Simulation summary

r2SCAN+rVV10 run on La6Bi2Sb3Se (C2/m), 121Sb Mössbauer spectrum finished: site-averaged isomer shift δ_IS (rel. to InSb) = 1.11 mm/s
DFT-r2SCAN run on tetragonal Ca2Pd3AuSb4 (P-4m2), antimony-121 Mössbauer spectra finished: site-averaged isomer shift δ_IS (rel. to InSb) = 0.14 mm/s